Calculated properties

Crystal & Symmetry & Theory & C$_{44}$ [GPa] \\
\hline
GaCo$_{6}$InN$_{2}$ & P4/mmm, No. 123 & PET-OMat-S (machine-learned potential) & 71.92 \\
Li$_{4}$In$_{2}$GaSb & R$\bar{3}$m, No. 166 & MACE-MPA-0 (machine-learned potential) & 9.90 \\